Calculated properties

1. Ta2AlCo5 in C222, orthorhombic, +2.4% uniaxial strain along [100], other dimensions held: OFR2 total magnetic moment per atom 0.33 μ_B/atom
2. EuOH in R-3m, rhombohedral, -4.5% biaxial strain in the (0001) plane: PBEsol total magnetic moment per atom 2.00 μ_B/atom
3. Fe3Ge in Pm-3m, -1.6% biaxial strain in the (001) plane: LAK total magnetic moment per atom 2.00 μ_B/atom; vs observed: unstrained Fe3Ge (cubic L1_2 (ε1), Pm-3m): saturation moment per atom 1.65 μB (0 K)
4. RuCo2Ag in P3m1, trigonal: HSE06 (remark: doubtful) total magnetic moment per atom 0.85 μ_B/atom
5. Pt5Ni in Amm2, orthorhombic: r²SCAN total magnetic moment per atom 0.49 μ_B/atom
6. antiperovskite Mn4N in Pm-3m, at 3 GPa: mBEEF total magnetic moment per atom 2.80 μ_B/atom; vs observed: Mn4N (ε, Pm-3m) at ambient pressure: saturation moment per atom 0.228 μB (77 K, magnetic measurement)
7. Sc3TiIn4 in I4/mmm, tetragonal, on the lattice of LuSc3In4: optB88-vdW total magnetic moment per atom 0.27 μ_B/atom
8. ZnFeP2O7 in P1, triclinic: PBEsol+U total magnetic moment per atom 0.36 μ_B/atom
9. Fe3Ni3Sb2As in P-6: LDA (remark: not the ground state) total magnetic moment per atom 0.87 μ_B/atom
10. Ti3V2CrN6 in C2/m, monoclinic: r²SCAN total magnetic moment per atom 0.38 μ_B/atom
11. LaY2TiO in P4/mmm, tetragonal, on the lattice of LaY2ZrO: PBEsol total magnetic moment per atom 0.08 μ_B/atom
12. HfCrSi2C4 in P3m1, trigonal: r2SCAN+SOC total magnetic moment per atom 0.25 μ_B/atom
13. MnCoPtNi in Pmmm, orthorhombic: optB86b-vdW total magnetic moment per atom 1.10 μ_B/atom
14. monoclinic NiWO4: optB88-vdW (remark: not the ground state) total magnetic moment per atom 0.33 μ_B/atom
15. Hf2VS2Se3Te in Cm, monoclinic: rVV10 total magnetic moment per atom 0.14 μ_B/atom
16. MnAu5 in Cmmm, orthorhombic: PBEsol+SOC total magnetic moment per atom 0.72 μ_B/atom